Calculated properties

compound  space group  method  remark  energy of mixing ΔE_mix (reference states: LaYAl2 and LaYGa2, both in space group Fm-3m) [meV atom⁻¹]
tetragonal LaYAlGa  I-4m2  HSE06  doubtful: it includes the strain energy of another functional's geometry  7.677